Simulation summary

| compound | system | functional | remark | relative energy (polar phase set to zero) [meV per 4-atom cell] |
|---|---|---|---|---|
| SnS-type phase of monolayer SnS | at +4% strain along the zigzag axis with the other axis held, in a form with the cell's two metals shifted opposite ways, on the polar form's lattice | r2SCAN | not checked against measurements | 94.50 |